{"compound": "YSc2S3", "space_group": "P-3m1", "method": "TM", "computed band gap [eV]": 0.0}
{"compound": "ordered Ba0.5Sr0.5WO4", "space_group": "I-4", "method": "PBEsol", "formation energy [eV per atom]": -2.7}
{"compound": "Ta4Ni3", "space_group": "P6/mmm", "method": "HSE06", "formation energy [eV per atom]": -0.1}
{"compound": "BeZnTe2", "space_group": "R3m", "method": "TM", "volume [Å³ per atom]": 25}
{"compound": "Ti2S", "space_group": "P-3m1", "system": "at the lattice parameters of Zr2S", "method": "r2SCAN", "remark": "doubtful", "resistivity from phonons at 300 K (in the basal plane) [μΩ cm]": 118.0, "resistivity from phonons at 300 K (along c) [μΩ cm]": 56.37, "electron-phonon coupling constant λ": 0.251, "electrons' mean free path at 300 K [nm]": 3.797, "measured": "unstrained Ti2S (Pnnm): resistivity 300 μΩ cm (293 K)"}
{"compound": "YCuIn3", "space_group": "I4mm", "method": "PBEsol", "resistivity times mean free path, ρλ (in the basal plane) [10⁻¹⁶ Ω m²]": 21.73, "resistivity times mean free path, ρλ (along c) [10⁻¹⁶ Ω m²]": 45.67, "Poisson's ratio (Hill average)": 0.301, "longitudinal speed of sound in a polycrystal [km/s]": 4.008, "transverse speed of sound in a polycrystal [km/s]": 2.136, "elastic Debye temperature [K]": 253.4}
{"compound": "BaY2O4", "space_group": "Fd-3m", "method": "r2SCAN+D3(BJ)-ATM", "electron effective mass [electron masses]": 0.47}
{"compound": "ScMo2Al4", "space_group": "I4/mmm", "method": "PBEsol", "elastic constant C33 [GPa]": 313.4, "elastic constant C44 [GPa]": 78.33, "Poisson's ratio (Hill average)": 0.238, "longitudinal speed of sound in a polycrystal [km/s]": 7.269, "transverse speed of sound in a polycrystal [km/s]": 4.259, "elastic Debye temperature [K]": 554.5}